DFT results

Formula; Case; Method; Remark; Result
amorphous SiO2 slab bearing 4.1 OH per square nanometer of surface; band of the O-H stretch of weakly hydrogen-bonded OH bonded to Si (one mode per cell) at the reacting site after the step O-H* + SiH2I2 → O-SiH2I* + HI, A_cell = 1.5 nm²; r2SCAN+rVV10; "such values missed their lab check in r2SCAN+rVV10; one small patch, and a learned potential made the glass; the product may have lower forms"; "harmonic frequency 3634 cm^-1; harmonic wavenumber with deuterium substituted for hydrogen 2648 cm^-1"
otherwise H-saturated Si(110) surface; band of the antisymmetric deformation of GeH3 bonded to Ge (2 modes per cell) at the reacting site before the step GeH3* → GeH* + H2(g) (at two bonded surface atoms (Ge-GeH3 and Ge-H)), A_cell = 1.3 nm²; rev-vdW-DF2; -; intensity-weighted centroid of the harmonic frequencies 845 cm^-1